MoTa2Nb (F-43m), keeping the NbW2Mo lattice by r2SCAN meta-GGA -> avg. NN distance rNN 2.764 Å, mean distance between the tantalum site and the 8 closest atoms 2.764 Å
chalcopyrite SnMgP2, [110] axis strained uniaxially by +1.2% by HSE06 hybrid DFT -> calculated direct band gap 2.054 eV
AlB4N5 (I-4m2) by r2SCAN meta-GGA -> a-axis length 2.644 Å, c 19.15 Å, calculated density 3.479 g/cm³, avg. NN distance rNN 1.613 Å
HfBaP2O8 (P-3m1) by DFT (PBEsol) -> shear modulus (VRH average) 42.42 GPa, Young's modulus (Voigt–Reuss–Hill average) 106.1 GPa, C11 169.7 GPa, C12 77.73 GPa, C13 30.71 GPa